According to one-shot HSE06 on r2SCAN+rVV10 orbitals and geometries, a slab model of the monoclinic Hf<sub>0.5</sub>Zr<sub>0.5</sub>O<sub>2</sub> (100) surface (P21/c, free-standing, 6 cation layers) (Hf and Zr ordered on alternate planes, each surface having 1 × (2 N in place of 3 O) per 27 Å²) (remark: not checked against measurements) has a surface energy (mean of both faces, relative to the crystal and free NH3 and H2O at 0 K) of 4.38 J/m², an energy relative to the bulk monoclinic (P21/c) phase and free NH3 and H2O at 0 K of 1250.1 meV per cation, an energy change from the bare film (per 3 O replaced by 2 N, taking up NH3 and giving off H2O, negative if favorable) of 4.558 eV and a change in ionisation energy from the bare film (from the bulk band edge, mean of both faces) of -1.88 eV.